DFT results

| compound | symmetry | system | functional | remark | result |
|---|---|---|---|---|---|
| Mn₃As | Pm3̄n | - | MS-PBEl | - | DOS near E_F (about ±0.2 eV) 0.383 states/eV per atom; electron spin polarization in an energy window around E_F -2.19 %; max. atomic spin moment m_s 1.969 μ_B |
| rhodium dioxide (RhO₂) | R3̄m | - | MS-B86bl | - | DOS near E_F (about ±0.2 eV) 0.928 states/eV per atom; mean carrier speed at the Fermi energy 2.114 10⁵ m/s |
| AuGeSb | F4̄3m | +3% uniaxial strain along [110], other dimensions held | MS2 | - | DOS near E_F (about ±0.2 eV) 0.268 states/eV per atom; mean carrier speed at the Fermi energy 7.570 10⁵ m/s; strain energy 6.613 meV per atom; uniaxial stress (tension positive) 3.219 GPa |
| PtZn₇Ag | Fmm2 | - | r2SCAN+rVV10 | - | DOS near E_F (about ±0.2 eV) 0.234 states/eV per atom |
| Ta4C3P | R-3m | on the lattice of Zr4C3P | WC | - | DOS near E_F (about ±0.2 eV) 0.446 states/eV per atom |
| Sc₂Co₂Al | Immm | - | HSE06 | - | DOS near E_F (about ±0.2 eV) 0.385 states/eV per atom |
| Cr₅Ir | P4/mmm | -1.5% biaxial strain in the (001) plane | PBEsol | - | DOS near E_F (about ±0.2 eV) 1.049 states/eV per atom; electron spin polarization in an energy window around E_F 4.57 %; strain energy 7.459 meV per atom; average in-plane stress (σ_xx + σ_yy)/2 (tensile > 0) -6.372 GPa |
| C49 titanium disilicide | Cmcm | - | HSEsol | - | DOS near E_F (about ±0.2 eV) 0.196 states/eV per atom |
| CdSnBi₂ | Fm3̄m | at 6 GPa | HSE06 | - | DOS near E_F (about ±0.2 eV) 0.494 states/eV per atom; mean carrier speed at the Fermi energy 10.05 10⁵ m/s |
| HoCoC | P4₂/mmc | - | rMS-RPBEl | - | DOS near E_F (about ±0.2 eV) 1.760 states/eV per atom; electron spin polarization in an energy window around E_F -82.24 %; max. atomic spin moment m_s 3.675 μ_B |
| TaNb3Mo3Al | R3 | - | r²SCAN | - | DOS near E_F (about ±0.2 eV) 0.579 states/eV per atom |
| LaAgZn₂Si | Imm2 | - | PBEsol | - | DOS near E_F (about ±0.2 eV) 0.369 states/eV per atom |
| Cd₂ZnO₃ | P3̄m1 | - | LDA | - | DOS near E_F (about ±0.2 eV) 0.218 states/eV per atom |
| Sc2FeSn4Ge2 | I4/mmm | - | PBEsol | doubtful | DOS near E_F (about ±0.2 eV) 0.234 states/eV per atom |
| β-tin | - | - | r²SCAN | - | DOS near E_F (about ±0.2 eV) 0.443 states/eV per atom; mean carrier speed at the Fermi energy 13.25 10⁵ m/s |
| MgNb2C | R3m | - | PBEsol+SOC | - | DOS near E_F (about ±0.2 eV) 0.557 states/eV per atom |
| Nb₅Ru | Cmmm | - | TASK | - | DOS near E_F (about ±0.2 eV) 0.694 states/eV per atom |
| GaB₂NSb₂ | P3m1 | - | r²SCAN | - | DOS near E_F (about ±0.2 eV) 0.073 states/eV per atom; G_VRH 73.47 GPa; Young's modulus (Voigt–Reuss–Hill average) 178.4 GPa; c11 212.0 GPa; c12 58.33 GPa; c13 35.26 GPa |
| Gd2AgZn | P4/mmm | +1% biaxial strain in the (001) plane | r²SCAN | - | DOS near E_F (about ±0.2 eV) 0.728 states/eV per atom; mean carrier speed at the Fermi energy 3.545 10⁵ m/s; electron spin polarization in an energy window around E_F 18.50 %; max. atomic spin moment m_s 6.947 μ_B; strain energy 1.039 meV per atom; average in-plane stress (σ_xx + σ_yy)/2 (tensile > 0) 0.850 GPa |
| WRu₅Al₄ | P4/mmm | at 5 GPa | HSE06 | - | DOS near E_F (about ±0.2 eV) 0.397 states/eV per atom |
| SnSi3C2Ge2 | P-4m2 | - | PBEsol | - | DOS near E_F (about ±0.2 eV) 0.185 states/eV per atom |
| AlSc2CSn | P4/mmm | - | PBEsol | - | DOS near E_F (about ±0.2 eV) 0.481 states/eV per atom |
| Au₂SnSb | P4/mmm | - | HSE06 | - | DOS near E_F (about ±0.2 eV) 0.381 states/eV per atom; mean carrier speed at the Fermi energy 12.61 10⁵ m/s |
| Mg₂Co₂Ga₃ | C2/m | - | MVS | - | DOS near E_F (about ±0.2 eV) 0.548 states/eV per atom |
| vanadium tetraphosphide (VP₄) | C2/c | +1.5% biaxial strain in the (100) plane | PBEsol | - | DOS near E_F (about ±0.2 eV) 0.465 states/eV per atom; strain energy 5.090 meV per atom; average in-plane stress (σ_xx + σ_yy)/2 (tensile > 0) 3.481 GPa |
| Pd₂Sn₃ | P3̄m1 | - | HSE06 | - | DOS near E_F (about ±0.2 eV) 0.353 states/eV per atom |
| SrCaCuP₂ | Cmc2₁ | - | r²SCAN | - | DOS near E_F (about ±0.2 eV) 0.529 states/eV per atom |
| Ni2P | I4/mcm | - | BLYP | - | DOS near E_F (about ±0.2 eV) 0.597 states/eV per atom |
| TeO₂Br₂ | P4/mmm | - | LDA | - | DOS near E_F (about ±0.2 eV) 0.604 states/eV per atom |
| NbCr₃C₄ | Pm3̄m | - | SCAN+rVV10 | - | DOS near E_F (about ±0.2 eV) 0.514 states/eV per atom; electron spin polarization in an energy window around E_F 77.87 %; max. atomic spin moment m_s 2.398 μ_B |
| Nb₃W₅ | Im3̄m | -3.6% biaxial strain in the (001) plane, other dimensions held | HSE06 | - | DOS near E_F (about ±0.2 eV) 0.358 states/eV per atom; strain energy 90.15 meV per atom; average in-plane stress (σ_xx + σ_yy)/2 (tensile > 0) -27.06 GPa |
| V2RhPt | P4/mmm | - | AM05 | - | DOS near E_F (about ±0.2 eV) 0.955 states/eV per atom; mean carrier speed at the Fermi energy 3.840 10⁵ m/s |